Relaxed structures from a DFT study of these cases:
- bis(ethylcyclopentadienyl)ruthenium adsorbed on bare Cu(100)
- the reaction Ru(EtCp)2 → C14H17Ru* + H* (by C-H scission; Ru(EtCp)2 = bis(ethylcyclopentadienyl)ruthenium) on bare Cu(100)
- the reaction Ru(EtCp)2 → Ru(EtCp)* + EtCp* (Ru(EtCp)2 = bis(ethylcyclopentadienyl)ruthenium) on bare Cu(100)

They can include metastable forms and reference structures, such as a clean host or a free molecule. Learned potentials proposed many of the starting structures, and made any amorphous part.

A slab (C14Cu64H18Ru), relaxed in r2SCAN+rVV10 with the first 32 atoms held:
97
Lattice="10.07 0 0 0 10.07 0 0 0 27.5" pbc="T T F"
Cu 1.259 1.259 6
Cu 3.776 1.259 6
Cu 6.294 1.259 6
Cu 8.811 1.259 6
Cu 1.259 3.776 6
Cu 3.776 3.776 6
Cu 6.294 3.776 6
Cu 8.811 3.776 6
Cu 1.259 6.294 6
Cu 3.776 6.294 6
Cu 6.294 6.294 6
Cu 8.811 6.294 6
Cu 1.259 8.811 6
Cu 3.776 8.811 6
Cu 6.294 8.811 6
Cu 8.811 8.811 6
Cu 0 0 7.78
Cu 2.518 0 7.78
Cu 5.035 0 7.78
Cu 7.552 0 7.78
Cu 0 2.518 7.78
Cu 2.518 2.518 7.78
Cu 5.035 2.518 7.78
Cu 7.552 2.518 7.78
Cu 0 5.035 7.78
Cu 2.518 5.035 7.78
Cu 5.035 5.035 7.78
Cu 7.552 5.035 7.78
Cu 0 7.552 7.78
Cu 2.518 7.552 7.78
Cu 5.035 7.552 7.78
Cu 7.552 7.552 7.78
Cu 1.252 1.258 9.568
Cu 3.779 1.259 9.569
Cu 6.299 1.259 9.576
Cu 8.809 1.258 9.579
Cu 1.263 3.782 9.583
Cu 3.772 3.784 9.587
Cu 6.298 3.773 9.571
Cu 8.809 3.77 9.569
Cu 1.268 6.292 9.587
Cu 3.771 6.295 9.594
Cu 6.293 6.298 9.575
Cu 8.809 6.294 9.566
Cu 1.263 8.805 9.582
Cu 3.774 8.802 9.586
Cu 6.294 8.813 9.577
Cu 8.807 8.818 9.571
Cu 2.518 0.014 11.304
Cu 5.033 0.007 11.31
Cu -0.001 2.518 11.313
Cu 2.512 2.499 11.303
Cu 5.038 2.513 11.306
Cu 7.554 2.521 11.319
Cu 5.063 5.032 11.297
Cu 7.557 5.037 11.313
Cu 10.046 5.032 11.296
Cu 5.058 7.561 11.323
Cu 7.556 7.551 11.319
Cu 10.044 7.554 11.292
Cu 0.002 10.069 11.313
Cu 7.55 10.068 11.321
Cu 2.518 5.018 11.358
Cu 2.516 7.567 11.35
H 1.696 7.539 13.501
H 4.852 3.304 13.558
H 1.672 4.831 13.66
C 2.557 6.906 13.7
H 2.49 2.576 13.836
C 2.543 5.463 13.792
C 3.869 7.354 14.083
H 4.2 8.382 14.109
C 3.837 5.028 14.257
C 4.646 6.202 14.411
C 4.29 3.619 14.459
C 3.164 2.628 14.701
H 9.852 5.914 14.693
H 5.682 6.208 14.715
H 3.558 1.622 14.855
H 5.014 3.595 15.28
H 8.403 5.14 15.333
H 2.568 2.913 15.572
C 9.261 5.76 15.599
Ru 2.909 6.326 15.753
H 8.883 6.734 15.916
H 0.311 4.087 16.372
C 0.019 5.092 16.692
H 0.735 7.991 16.721
C 1.256 5.841 17.083
C 1.45 7.261 17.067
H 9.468 4.957 17.586
C 2.465 5.26 17.592
C 2.763 7.548 17.55
H 3.203 8.529 17.646
H 2.638 4.204 17.736
C 3.393 6.308 17.877
H 4.39 6.186 18.271

A slab (C14Cu64H18Ru), relaxed in r2SCAN+rVV10 with the first 32 atoms held:
97
Lattice="10.07 0 0 0 10.07 0 0 0 27.5" pbc="T T F"
Cu 1.259 1.259 6
Cu 3.776 1.259 6
Cu 6.294 1.259 6
Cu 8.811 1.259 6
Cu 1.259 3.776 6
Cu 3.776 3.776 6
Cu 6.294 3.776 6
Cu 8.811 3.776 6
Cu 1.259 6.294 6
Cu 3.776 6.294 6
Cu 6.294 6.294 6
Cu 8.811 6.294 6
Cu 1.259 8.811 6
Cu 3.776 8.811 6
Cu 6.294 8.811 6
Cu 8.811 8.811 6
Cu 0 0 7.78
Cu 2.518 0 7.78
Cu 5.035 0 7.78
Cu 7.552 0 7.78
Cu 0 2.518 7.78
Cu 2.518 2.518 7.78
Cu 5.035 2.518 7.78
Cu 7.552 2.518 7.78
Cu 0 5.035 7.78
Cu 2.518 5.035 7.78
Cu 5.035 5.035 7.78
Cu 7.552 5.035 7.78
Cu 0 7.552 7.78
Cu 2.518 7.552 7.78
Cu 5.035 7.552 7.78
Cu 7.552 7.552 7.78
Cu 1.259 1.253 9.582
Cu 3.778 1.26 9.576
Cu 6.294 1.265 9.572
Cu 8.809 1.259 9.575
Cu 1.259 3.776 9.566
Cu 3.783 3.776 9.572
Cu 6.293 3.776 9.582
Cu 8.803 3.776 9.57
Cu 1.26 6.303 9.586
Cu 3.773 6.297 9.583
Cu 6.294 6.287 9.571
Cu 8.815 6.297 9.582
Cu 1.26 8.808 9.594
Cu 3.772 8.807 9.581
Cu 6.294 8.812 9.567
Cu 8.817 8.807 9.581
Cu 2.537 0.016 11.316
Cu 5.046 0 11.306
Cu 7.542 0 11.307
Cu 10.051 0.015 11.316
Cu 2.518 2.527 11.308
Cu 5.032 2.515 11.321
Cu 7.553 2.516 11.319
Cu 10.066 2.527 11.303
Cu 0 5.018 11.302
Cu 2.517 5.018 11.303
Cu 5.032 5.037 11.318
Cu 7.555 5.037 11.318
Cu 2.535 7.545 11.346
Cu 10.054 7.544 11.343
Cu 5.052 7.552 11.306
Cu 7.54 7.553 11.308
H 1.473 1.969 13.517
H 10.065 6.949 13.676
H 2.714 7.046 13.667
C 0.602 7.843 13.772
C 2.043 7.894 13.767
C 0.119 9.172 14.031
C 2.43 9.253 14.03
H 9.148 9.452 14.103
H 3.447 9.615 14.099
H 9.162 1.798 14.212
C 1.245 10.047 14.204
C 1.217 1.45 14.459
C 9.947 1.971 14.954
H 9.995 3.047 15.126
H 2.017 1.702 15.161
H 1.95 5.187 15.221
Ru 1.312 8.468 15.728
H 9.653 1.48 15.885
H 3.015 4.008 15.992
C 2.303 4.812 16.185
H 3.864 6.265 16.511
H 1.448 4.378 16.707
C 2.951 5.92 17.006
H 10.058 6.286 17.135
C 0.639 7.128 17.309
C 2.071 7.105 17.254
C 2.521 8.438 17.529
C 0.215 8.46 17.609
H 3.554 8.752 17.56
H 9.264 8.791 17.713
C 1.382 9.273 17.747
H 1.4 0.256 17.979
H 3.267 5.514 17.975

A slab (C14Cu64H18Ru), relaxed in r2SCAN+rVV10 with the first 32 atoms held:
97
Lattice="10.07 0 0 0 10.07 0 0 0 27.5" pbc="T T F"
Cu 1.259 1.259 6
Cu 3.776 1.259 6
Cu 6.294 1.259 6
Cu 8.811 1.259 6
Cu 1.259 3.776 6
Cu 3.776 3.776 6
Cu 6.294 3.776 6
Cu 8.811 3.776 6
Cu 1.259 6.294 6
Cu 3.776 6.294 6
Cu 6.294 6.294 6
Cu 8.811 6.294 6
Cu 1.259 8.811 6
Cu 3.776 8.811 6
Cu 6.294 8.811 6
Cu 8.811 8.811 6
Cu 0 0 7.78
Cu 2.518 0 7.78
Cu 5.035 0 7.78
Cu 7.552 0 7.78
Cu 0 2.518 7.78
Cu 2.518 2.518 7.78
Cu 5.035 2.518 7.78
Cu 7.552 2.518 7.78
Cu 0 5.035 7.78
Cu 2.518 5.035 7.78
Cu 5.035 5.035 7.78
Cu 7.552 5.035 7.78
Cu 0 7.552 7.78
Cu 2.518 7.552 7.78
Cu 5.035 7.552 7.78
Cu 7.552 7.552 7.78
Cu 1.262 1.263 9.581
Cu 3.776 1.268 9.585
Cu 6.291 1.261 9.581
Cu 8.811 1.253 9.571
Cu 1.266 3.775 9.584
Cu 3.776 3.774 9.595
Cu 6.291 3.77 9.58
Cu 8.813 3.776 9.568
Cu 1.258 6.292 9.578
Cu 3.774 6.287 9.585
Cu 6.297 6.295 9.574
Cu 8.812 6.299 9.571
Cu 1.251 8.813 9.569
Cu 3.775 8.811 9.568
Cu 6.299 8.811 9.572
Cu 8.81 8.812 9.58
Cu 0.002 0.002 11.316
Cu 7.55 0.002 11.317
Cu 2.505 2.509 11.341
Cu 5.05 2.506 11.342
Cu 7.565 2.517 11.309
Cu 10.057 2.518 11.307
Cu 5.06 5.042 11.305
Cu 7.565 5.035 11.305
Cu 10.06 5.036 11.307
Cu 2.506 5.051 11.333
Cu 2.507 7.566 11.302
Cu 5.036 7.562 11.304
Cu 7.551 7.55 11.316
Cu 10.068 7.551 11.317
Cu 2.517 10.059 11.304
Cu 5.034 10.057 11.304
H 4.667 6.968 13.432
H 2.207 2.267 13.746
H 4.886 1.84 13.82
C 2.974 3.029 13.832
C 4.393 2.802 13.878
C 2.749 4.438 14.008
H 1.78 4.916 14.046
H 2.275 7.309 13.966
C 5.031 4.07 14.089
H 6.097 4.231 14.169
C 4.021 5.089 14.183
C 4.264 6.551 14.378
C 3.026 7.343 14.765
H 3.274 8.393 14.928
H 5.064 6.689 15.111
H 2.568 6.942 15.673
Ru 3.731 3.631 15.786
H 6.472 5.528 16.563
H 3.984 1.151 17.302
H 1.589 2.394 17.337
C 3.819 2.209 17.435
C 2.552 2.867 17.454
H 4.321 6.579 17.466
H 5.895 3.017 17.633
C 4.832 3.201 17.612
C 2.787 4.263 17.64
C 6.341 5.827 17.605
C 4.2 4.482 17.742
H 2.03 5.032 17.696
H 6.756 6.828 17.728
C 4.87 5.796 17.999
H 6.931 5.147 18.222
H 4.776 6.035 19.065

A slab (C14Cu64H18Ru), relaxed in r2SCAN+rVV10 with the first 32 atoms held:
97
Lattice="10.07 0 0 0 10.07 0 0 0 27.5" pbc="T T F"
Cu 1.259 1.259 6
Cu 3.776 1.259 6
Cu 6.294 1.259 6
Cu 8.811 1.259 6
Cu 1.259 3.776 6
Cu 3.776 3.776 6
Cu 6.294 3.776 6
Cu 8.811 3.776 6
Cu 1.259 6.294 6
Cu 3.776 6.294 6
Cu 6.294 6.294 6
Cu 8.811 6.294 6
Cu 1.259 8.811 6
Cu 3.776 8.811 6
Cu 6.294 8.811 6
Cu 8.811 8.811 6
Cu 0 0 7.78
Cu 2.518 0 7.78
Cu 5.035 0 7.78
Cu 7.552 0 7.78
Cu 0 2.518 7.78
Cu 2.518 2.518 7.78
Cu 5.035 2.518 7.78
Cu 7.552 2.518 7.78
Cu 0 5.035 7.78
Cu 2.518 5.035 7.78
Cu 5.035 5.035 7.78
Cu 7.552 5.035 7.78
Cu 0 7.552 7.78
Cu 2.518 7.552 7.78
Cu 5.035 7.552 7.78
Cu 7.552 7.552 7.78
Cu 1.256 1.259 9.578
Cu 3.778 1.259 9.577
Cu 6.296 1.258 9.577
Cu 8.812 1.26 9.579
Cu 1.255 3.778 9.578
Cu 3.777 3.778 9.576
Cu 6.297 3.778 9.574
Cu 8.81 3.775 9.579
Cu 1.258 6.293 9.58
Cu 3.773 6.293 9.58
Cu 6.297 6.292 9.576
Cu 8.811 6.292 9.578
Cu 1.257 8.808 9.574
Cu 3.778 8.811 9.579
Cu 6.296 8.812 9.577
Cu 8.81 8.81 9.577
Cu 5.04 0.005 11.315
Cu 7.555 0 11.315
Cu 2.514 2.526 11.3
Cu 5.043 2.525 11.306
Cu 7.549 2.518 11.317
Cu 10.068 2.52 11.318
Cu 2.515 5.033 11.318
Cu 5.038 5.032 11.313
Cu 7.552 5.034 11.319
Cu 10.068 5.036 11.316
Cu 5.04 7.544 11.3
Cu 2.512 7.555 11.317
Cu 7.556 7.553 11.316
Cu 10.067 7.55 11.316
Cu 0 10.061 11.31
Cu 2.514 10.064 11.302
H 3.126 1.589 13.301
H 5.022 8.435 13.421
H 2.425 7.589 13.647
H 0.942 10.061 13.838
H 0.083 2.359 13.868
H 3.788 5.484 13.976
H 2.05 5.172 14.105
H 8.871 1.202 14.248
C 3.138 1.61 14.388
C 4.913 8.455 14.503
C 9.816 1.619 14.606
C 2.894 5.69 14.573
C 2.635 7.195 14.658
C 0.801 0.527 14.789
H 5.084 2.624 14.835
C 2.111 1.085 15.235
C 4.182 2.153 15.196
H 1.734 7.39 15.248
C 3.795 7.939 15.232
H 6.809 9.444 15.163
C 5.864 8.99 15.421
H 9.631 2.152 15.541
H 0.449 9.854 15.512
Ru 3.981 0.017 15.617
H 3.05 5.254 15.563
C 2.532 1.319 16.585
C 3.803 1.975 16.561
C 4.071 8.159 16.621
C 5.342 8.805 16.737
H 4.375 2.281 17.423
H 3.428 7.873 17.44
H 1.975 1.049 17.47
H 5.822 9.097 17.658

A slab (C14Cu64H18Ru), relaxed in r2SCAN+rVV10 with the first 32 atoms held:
97
Lattice="10.07 0 0 0 10.07 0 0 0 27.5" pbc="T T F"
Cu 1.259 1.259 6
Cu 3.776 1.259 6
Cu 6.294 1.259 6
Cu 8.811 1.259 6
Cu 1.259 3.776 6
Cu 3.776 3.776 6
Cu 6.294 3.776 6
Cu 8.811 3.776 6
Cu 1.259 6.294 6
Cu 3.776 6.294 6
Cu 6.294 6.294 6
Cu 8.811 6.294 6
Cu 1.259 8.811 6
Cu 3.776 8.811 6
Cu 6.294 8.811 6
Cu 8.811 8.811 6
Cu 0 0 7.78
Cu 2.518 0 7.78
Cu 5.035 0 7.78
Cu 7.552 0 7.78
Cu 0 2.518 7.78
Cu 2.518 2.518 7.78
Cu 5.035 2.518 7.78
Cu 7.552 2.518 7.78
Cu 0 5.035 7.78
Cu 2.518 5.035 7.78
Cu 5.035 5.035 7.78
Cu 7.552 5.035 7.78
Cu 0 7.552 7.78
Cu 2.518 7.552 7.78
Cu 5.035 7.552 7.78
Cu 7.552 7.552 7.78
Cu 1.259 1.264 9.575
Cu 3.775 1.259 9.567
Cu 6.3 1.257 9.585
Cu 8.807 1.261 9.593
Cu 1.259 3.777 9.579
Cu 3.774 3.783 9.572
Cu 6.297 3.77 9.582
Cu 8.81 3.768 9.585
Cu 1.266 6.294 9.574
Cu 3.776 6.293 9.581
Cu 6.286 6.292 9.569
Cu 8.813 6.293 9.567
Cu 1.264 8.809 9.573
Cu 3.776 8.805 9.571
Cu 6.295 8.815 9.581
Cu 8.808 8.818 9.583
Cu 2.525 0 11.312
Cu 0.021 2.528 11.329
Cu 2.525 2.516 11.315
Cu 5.014 2.518 11.3
Cu 7.543 2.528 11.342
Cu 0.001 5.045 11.305
Cu 2.515 5.033 11.321
Cu 5.037 5.033 11.316
Cu 7.552 5.048 11.304
Cu 0.001 7.545 11.303
Cu 7.547 7.535 11.3
Cu 2.52 7.554 11.318
Cu 5.036 7.554 11.317
Cu 7.544 10.05 11.344
Cu 0.028 10.069 11.294
Cu 5.016 10.068 11.303
H 9.566 8.169 13.402
H 6.809 2.467 13.63
C 7.698 1.857 13.751
C 7.726 0.422 13.891
C 9.043 2.339 13.922
H 9.353 3.373 13.895
H 6.866 9.834 13.868
C 9.08 0.018 14.174
C 9.886 1.206 14.167
H 0.883 1.246 14.328
C 9.546 8.683 14.386
H 1.617 9.006 14.368
H 8.796 8.144 14.973
C 0.853 8.572 15.02
H 5.11 0.947 15.227
H 1.119 7.526 15.176
Ru 8.375 1.354 15.751
H 0.885 9.089 15.982
H 3.754 0.296 16.152
C 4.674 0.877 16.226
H 4.404 1.885 16.543
H 5.847 9.265 16.894
H 6.439 3.099 17.053
C 5.646 0.224 17.203
C 7.183 2.35 17.279
C 6.954 0.937 17.353
C 8.566 2.602 17.528
H 9.044 3.569 17.53
C 8.215 0.324 17.655
C 9.207 1.347 17.762
H 8.38 9.333 17.779
H 0.184 1.2 17.979
H 5.173 0.157 18.191

A slab (C14Cu64H18Ru), relaxed in r2SCAN+rVV10 with the first 32 atoms held:
97
Lattice="10.07 0 0 0 10.07 0 0 0 27.5" pbc="T T F"
Cu 1.259 1.259 6
Cu 3.776 1.259 6
Cu 6.294 1.259 6
Cu 8.811 1.259 6
Cu 1.259 3.776 6
Cu 3.776 3.776 6
Cu 6.294 3.776 6
Cu 8.811 3.776 6
Cu 1.259 6.294 6
Cu 3.776 6.294 6
Cu 6.294 6.294 6
Cu 8.811 6.294 6
Cu 1.259 8.811 6
Cu 3.776 8.811 6
Cu 6.294 8.811 6
Cu 8.811 8.811 6
Cu 0 0 7.78
Cu 2.518 0 7.78
Cu 5.035 0 7.78
Cu 7.552 0 7.78
Cu 0 2.518 7.78
Cu 2.518 2.518 7.78
Cu 5.035 2.518 7.78
Cu 7.552 2.518 7.78
Cu 0 5.035 7.78
Cu 2.518 5.035 7.78
Cu 5.035 5.035 7.78
Cu 7.552 5.035 7.78
Cu 0 7.552 7.78
Cu 2.518 7.552 7.78
Cu 5.035 7.552 7.78
Cu 7.552 7.552 7.78
Cu 1.257 1.261 9.578
Cu 3.772 1.261 9.575
Cu 6.297 1.262 9.576
Cu 8.813 1.259 9.578
Cu 1.261 3.774 9.578
Cu 3.773 3.776 9.576
Cu 6.293 3.775 9.577
Cu 8.814 3.774 9.576
Cu 1.258 6.291 9.576
Cu 3.776 6.294 9.579
Cu 6.293 6.292 9.578
Cu 8.814 6.294 9.578
Cu 1.257 8.811 9.578
Cu 3.774 8.808 9.578
Cu 6.291 8.811 9.577
Cu 8.813 8.812 9.578
Cu 2.51 0.001 11.311
Cu 5.032 0.014 11.289
Cu 7.555 0.002 11.315
Cu 10.069 0.002 11.318
Cu 0 2.517 11.32
Cu 2.519 2.518 11.319
Cu 5.034 2.52 11.315
Cu 7.555 2.517 11.317
Cu 0.004 5.031 11.313
Cu 2.517 5.035 11.319
Cu 5.028 5.028 11.31
Cu 7.558 5.028 11.303
Cu 2.512 7.548 11.311
Cu 5.037 7.54 11.321
Cu 0.002 7.551 11.319
Cu 7.552 7.559 11.302
H 4.794 8.977 13.243
H 7.58 6.164 13.449
H 7.251 10.026 13.792
H 5.285 4.818 13.912
H 9.876 6.924 13.905
H 5.657 1.885 14.039
H 8.874 8.353 14.175
C 4.791 8.889 14.328
H 7.321 2.37 14.391
C 7.149 5.958 14.425
C 9.599 7.685 14.645
C 6.493 1.743 14.734
C 5.933 5.249 14.665
H 2.939 7.695 14.709
C 6.9 0.27 14.789
H 0.426 8.265 14.87
C 3.798 8.22 15.1
C 5.771 9.456 15.202
H 7.748 0.141 15.469
Ru 5.732 7.273 15.465
H 6.176 2.105 15.714
C 7.715 6.347 15.678
C 9.023 7.043 15.901
C 5.74 5.186 16.077
H 9.742 6.316 16.297
C 4.154 8.372 16.475
C 5.364 9.133 16.536
H 4.912 4.713 16.584
C 6.832 5.866 16.699
H 8.894 7.799 16.682
H 3.608 7.981 17.32
H 5.886 9.421 17.437
H 6.979 5.991 17.762

A slab (C14Cu64H18Ru), relaxed in r2SCAN+rVV10 with the first 32 atoms held:
97
Lattice="10.07 0 0 0 10.07 0 0 0 27.5" pbc="T T F"
Cu 1.259 1.259 6
Cu 3.776 1.259 6
Cu 6.294 1.259 6
Cu 8.811 1.259 6
Cu 1.259 3.776 6
Cu 3.776 3.776 6
Cu 6.294 3.776 6
Cu 8.811 3.776 6
Cu 1.259 6.294 6
Cu 3.776 6.294 6
Cu 6.294 6.294 6
Cu 8.811 6.294 6
Cu 1.259 8.811 6
Cu 3.776 8.811 6
Cu 6.294 8.811 6
Cu 8.811 8.811 6
Cu 0 0 7.78
Cu 2.518 0 7.78
Cu 5.035 0 7.78
Cu 7.552 0 7.78
Cu 0 2.518 7.78
Cu 2.518 2.518 7.78
Cu 5.035 2.518 7.78
Cu 7.552 2.518 7.78
Cu 0 5.035 7.78
Cu 2.518 5.035 7.78
Cu 5.035 5.035 7.78
Cu 7.552 5.035 7.78
Cu 0 7.552 7.78
Cu 2.518 7.552 7.78
Cu 5.035 7.552 7.78
Cu 7.552 7.552 7.78
Cu 1.267 6.297 9.543
Cu 6.286 6.298 9.545
Cu 8.809 6.295 9.55
Cu 1.221 1.25 9.581
Cu 8.813 1.249 9.603
Cu 3.777 1.268 9.55
Cu 6.327 1.251 9.574
Cu 8.808 3.746 9.578
Cu 1.254 3.758 9.583
Cu 3.776 3.796 9.612
Cu 6.3 3.76 9.587
Cu 3.778 6.285 9.582
Cu 1.24 8.832 9.586
Cu 3.778 8.805 9.553
Cu 6.31 8.831 9.584
Cu 8.813 8.843 9.604
Cu 5.009 0 11.294
Cu 2.498 2.463 11.314
Cu 5.058 2.47 11.319
Cu 2.447 5.089 11.34
Cu 5.101 5.089 11.347
Cu 7.567 5.052 11.286
Cu 10.047 5.053 11.274
Cu 0.014 7.511 11.275
Cu 7.542 7.518 11.278
Cu 2.516 7.58 11.293
Cu 5.043 7.583 11.299
Cu 2.548 10.062 11.287
Cu 0.002 2.546 11.391
Cu 7.547 2.527 11.39
Cu 0.038 10.041 11.435
Cu 7.512 10.046 11.418
Ru 3.775 3.766 12.951
C 8.043 1.949 13.442
C 9.451 2.175 13.447
C 7.824 0.537 13.502
C 0.025 0.898 13.52
H 7.284 2.703 13.64
C 9.097 9.956 13.582
H 1.082 0.746 13.707
H 9.924 3.13 13.656
H 8.508 7.905 13.686
H 0.178 8.146 13.665
H 6.88 0.069 13.764
H 3.772 0.448 13.829
C 9.308 8.551 14.067
H 4.256 6.301 14.345
H 1.74 5.34 14.369
C 2.638 4.765 14.541
C 3.973 5.276 14.528
C 2.705 3.365 14.817
C 4.859 4.19 14.802
C 3.824 0.465 14.924
H 1.86 2.699 14.902
H 5.935 4.256 14.876
C 4.083 2.998 14.981
H 5.659 1.592 15.066
H 2.803 0.482 15.312
H 4.285 9.604 15.259
C 4.622 1.669 15.403
C 9.343 8.486 15.596
H 9.498 7.461 15.936
H 8.404 8.85 16.019
H 0.082 9.104 15.991
H 4.662 1.659 16.501

A slab (C14Cu64H18Ru), relaxed in r2SCAN+rVV10 with the first 32 atoms held:
97
Lattice="10.07 0 0 0 10.07 0 0 0 27.5" pbc="T T F"
Cu 1.259 1.259 6
Cu 3.776 1.259 6
Cu 6.294 1.259 6
Cu 8.811 1.259 6
Cu 1.259 3.776 6
Cu 3.776 3.776 6
Cu 6.294 3.776 6
Cu 8.811 3.776 6
Cu 1.259 6.294 6
Cu 3.776 6.294 6
Cu 6.294 6.294 6
Cu 8.811 6.294 6
Cu 1.259 8.811 6
Cu 3.776 8.811 6
Cu 6.294 8.811 6
Cu 8.811 8.811 6
Cu 0 0 7.78
Cu 2.518 0 7.78
Cu 5.035 0 7.78
Cu 7.552 0 7.78
Cu 0 2.518 7.78
Cu 2.518 2.518 7.78
Cu 5.035 2.518 7.78
Cu 7.552 2.518 7.78
Cu 0 5.035 7.78
Cu 2.518 5.035 7.78
Cu 5.035 5.035 7.78
Cu 7.552 5.035 7.78
Cu 0 7.552 7.78
Cu 2.518 7.552 7.78
Cu 5.035 7.552 7.78
Cu 7.552 7.552 7.78
Cu 3.777 1.265 9.514
Cu 1.254 1.254 9.56
Cu 6.296 1.267 9.559
Cu 8.815 1.258 9.569
Cu 1.271 3.756 9.572
Cu 3.801 3.809 9.604
Cu 6.253 3.805 9.631
Cu 8.806 3.77 9.56
Cu 1.27 6.29 9.563
Cu 3.789 6.279 9.6
Cu 6.272 6.282 9.59
Cu 8.808 6.291 9.561
Cu 1.275 8.827 9.578
Cu 3.792 8.79 9.582
Cu 6.261 8.804 9.604
Cu 8.809 8.817 9.558
Cu 0.005 0 11.305
Cu 2.53 0.013 11.335
Cu 5.026 0.025 11.33
Cu 7.545 0.007 11.292
Cu 0.01 2.516 11.3
Cu 2.522 2.489 11.32
Cu 5.028 2.524 11.33
Cu 7.555 2.508 11.293
Cu 2.475 4.984 11.298
Cu 7.581 5.024 11.295
Cu 10.067 5.034 11.29
Cu 0.001 7.552 11.286
Cu 2.484 7.582 11.288
Cu 7.583 7.56 11.271
Cu 5.041 7.554 11.418
Cu 5.038 5.069 11.625
H 3.784 1.233 11.912
C 4.797 6.475 13.12
H 2.521 6.36 13.188
H 7.592 6.484 13.287
H 5.586 2.27 13.542
C 3.464 6.498 13.719
H 7.138 8.956 13.755
H 2.916 2.484 13.909
H 7.849 3.987 13.868
H 7.937 2.232 14.021
C 5.701 6.673 14.254
C 7.185 6.84 14.25
C 5.093 2.715 14.4
H 8.688 8.406 14.403
C 7.605 8.291 14.491
C 3.681 2.815 14.598
C 8.092 3.173 14.559
Ru 4.536 4.855 14.678
H 9.157 3.24 14.793
H 7.638 6.198 15.014
C 3.546 6.737 15.116
C 4.927 6.846 15.441
C 5.763 3.239 15.547
H 7.297 8.626 15.484
C 7.235 3.248 15.814
H 2.715 6.815 15.802
C 3.463 3.397 15.878
H 2.504 3.605 16.326
H 7.483 4.147 16.389
H 5.333 7.021 16.428
H 7.472 2.399 16.468
C 4.743 3.663 16.459
H 4.919 4.107 17.429

A slab (C14Cu64H18Ru), relaxed in r2SCAN+rVV10 with the first 32 atoms held:
97
Lattice="10.07 0 0 0 10.07 0 0 0 27.5" pbc="T T F"
Cu 1.259 1.259 6
Cu 3.776 1.259 6
Cu 6.294 1.259 6
Cu 8.811 1.259 6
Cu 1.259 3.776 6
Cu 3.776 3.776 6
Cu 6.294 3.776 6
Cu 8.811 3.776 6
Cu 1.259 6.294 6
Cu 3.776 6.294 6
Cu 6.294 6.294 6
Cu 8.811 6.294 6
Cu 1.259 8.811 6
Cu 3.776 8.811 6
Cu 6.294 8.811 6
Cu 8.811 8.811 6
Cu 0 0 7.78
Cu 2.518 0 7.78
Cu 5.035 0 7.78
Cu 7.552 0 7.78
Cu 0 2.518 7.78
Cu 2.518 2.518 7.78
Cu 5.035 2.518 7.78
Cu 7.552 2.518 7.78
Cu 0 5.035 7.78
Cu 2.518 5.035 7.78
Cu 5.035 5.035 7.78
Cu 7.552 5.035 7.78
Cu 0 7.552 7.78
Cu 2.518 7.552 7.78
Cu 5.035 7.552 7.78
Cu 7.552 7.552 7.78
Cu 1.292 1.261 9.56
Cu 3.808 1.256 9.619
Cu 6.262 1.261 9.614
Cu 8.776 1.255 9.558
Cu 6.272 3.742 9.608
Cu 1.274 3.777 9.565
Cu 3.776 3.767 9.583
Cu 8.772 3.77 9.563
Cu 1.265 6.293 9.564
Cu 3.777 6.301 9.564
Cu 6.287 6.293 9.56
Cu 8.813 6.293 9.553
Cu 1.299 8.811 9.565
Cu 3.811 8.839 9.602
Cu 6.277 8.839 9.594
Cu 8.801 8.803 9.55
Cu 10.049 2.532 11.204
Cu 0.021 10.048 11.2
Cu 2.523 5.044 11.302
Cu 7.556 5.048 11.286
Cu 10.062 5.042 11.274
Cu 5.033 5.062 11.308
Cu 2.525 7.542 11.303
Cu 5.037 7.546 11.312
Cu 7.554 7.516 11.286
Cu 0.004 7.552 11.285
Cu 7.567 10.021 11.326
Cu 2.497 2.532 11.377
Cu 7.506 2.531 11.396
Cu 4.939 2.569 11.45
Cu 2.582 10.056 11.363
Cu 5.07 0.015 11.581
H 0.6 0.693 13.17
C 7.144 0.373 13.281
H 8.714 1.984 13.343
H 0.484 3.428 13.338
Ru 3.589 1.291 13.404
C 7.662 1.725 13.412
H 7.778 9.576 13.484
H 5.188 4.904 13.604
H 7.665 4.443 13.839
C 5.809 0.387 13.879
C 1.427 0.865 13.854
H 2.572 4.725 13.87
C 6.7 2.549 13.994
H 2.237 8.866 14.165
C 0.942 3.387 14.342
C 5.568 1.728 14.367
H 1.102 5.539 14.423
H 5.451 9.559 14.365
C 2.275 9.92 14.398
C 1.724 2.123 14.471
C 6.926 3.946 14.483
C 1.735 4.663 14.574
C 5.67 4.8 14.586
H 5.907 5.803 14.948
H 0.103 3.334 15.049
H 5.156 1.936 15.346
H 4.933 4.354 15.256
C 3.111 0.489 15.359
C 2.777 1.88 15.389
H 7.391 3.882 15.478
H 2.142 4.71 15.588
H 3.87 0.007 15.958
H 3.234 2.629 16.017
